Compound, Symmetry, System, Functional, Remark, "Q (V_Ir mechanism, equilibrium, Ir-rich, from the most stable site) [eV]", "Si-rich equilibrium activation enthalpy of diffusion via V_Ir, with its most stable site as the zero of energy [eV]"
orthorhombic IrSi, Pnma, "Au impurity, element-rich limits at μ_i = μ_i(pure element) or where a vacancy formation energy reaches zero, other compounds neglected", RPBE on r2SCAN geometries, the same calculation in r2SCAN missed its lab check; this route is in doubt, 4.44, 3.11